First-principles data

## ordered Pb2SnS1.5Se1.5 (Cm), under biaxial strain of -1.5% in the (100) plane, other dimensions fixed
PET-OMAD-S (machine-learned potential) results
energy relative to the unstrained cell: 4.103 meV/atom
mean in-plane stress, positive in tension: -1.717 GPa

## C7H9NO2S (P1), under biaxial strain of +1.5% in the (100) plane, other dimensions fixed
revM11 results
calculated band gap: 10.46 eV